- nickel zirconium germanide Ni2ZrGe in P2_1/c, #14: DFT-r2SCAN magnetization M 0.00 μB/atom
- intermetallic Sc4PdPt2 in I4/mmm, #139: DFT-r2SCAN magnetization M 0.00 μB/atom
- hafnium carbide Hf6C5 in C2/m, #12: DFT-r2SCAN magnetization M 0.00 μB/atom
- MgB2O4 in Pbcn: DFT-r2SCAN magnetization M 0.00 μB/atom
- lanthanum nickel gallium silicide La2NiGaSi2 in Imm2, #44: DFT-r2SCAN magnetization M 0.00 μB/atom
- intermetallic Nb6FePt in Pm-3, #200: r2SCAN+rVV10 magnetization M 0.00 μB/atom
- yttrium nickel germanide Y4NiGe8 in Pmm2, #25: DFT-r2SCAN magnetization M 0.00 μB/atom
- thallium lutetium nitride TlLu4N3 in P6_3/mmc, #194: DFT-r2SCAN magnetization M 0.00 μB/atom
- Mn6GeSi in P4/mmm: DFT-r2SCAN magnetization M 0.28 μB/atom
- intermetallic Nb2Mo in I4/mmm, #139: DFT-r2SCAN magnetization M 0.00 μB/atom
- nickel copper silicide Ni4Cu3Si in I4/mmm, #139: DFT-r2SCAN magnetization M 0.00 μB/atom
- ZrCuGeSi in P4/nmm, #129: DFT-r2SCAN magnetization M 0.00 μB/atom
- zirconium iron germanide ZrFe6Ge4 in R-3m, #166: DFT-r2SCAN magnetization M 0.00 μB/atom
- gadolinium iridium silicide GdIr2Si2 in P4/nmm, #129: DFT-r2SCAN magnetization M 0.00 μB/atom
- potassium hafnium oxide K2HfO3 in P6_3/mcm, #193: DFT-r2SCAN magnetization M 0.00 μB/atom
- EuOsSi2 in P21/m: DFT-r2SCAN magnetization M 0.00 μB/atom
- vanadium antimonate in I4_1md, #109: DFT-r2SCAN magnetization M 0.33 μB/atom
- Ti2AlN MAX phase: DFT-r2SCAN magnetization M 0.00 μB/atom
- ZrTa2N in P4/nmm: DFT-r2SCAN magnetization M 0.00 μB/atom
- L21 ScCu2In: DFT-r2SCAN magnetization M 0.00 μB/atom
- Ti3VC4 in R-3m: DFT-r2SCAN magnetization M 0.00 μB/atom
- MgBe2Te3 in Cc: DFT-r2SCAN magnetization M 0.00 μB/atom
- La8Ge5I in I-4, #82: DFT-r2SCAN magnetization M 0.00 μB/atom
- Ba2Ga3Ge in Fmmm: DFT-r2SCAN magnetization M 0.00 μB/atom